DFT results

AlGeSi2Ti2 (Amm2, No. 38), (001) surface plane, sites: 1 / RPA, on RPBE's structures / hydrogen adsorption energy in the random phase approximation: -0.06 eV
rutile-type O2Ru, (110) surface plane, sites: 1 / RPA, on RPBE's structures / hydrogen adsorption energy in the random phase approximation: -1.22 eV
Zr2CuBi3 (P-4m2), (001) surface, sites: 1 / RPA, on RPBE's structures / hydrogen adsorption energy in the random phase approximation: -0.33 eV / chlorine adsorption energy in the random phase approximation: -0.85 eV / RPA adsorption energy of H relative to that of Cl: 0.51 eV
Ni2SnTe3 (P21), (001) surface, sites: 1 / RPA, on RPBE's structures / hydrogen adsorption energy in the random phase approximation: 0.07 eV / E_ads^RPA(CO): -0.62 eV / atomic hydrogen adsorption energy minus CO adsorption energy within the random-phase approximation (RPA): 0.68 eV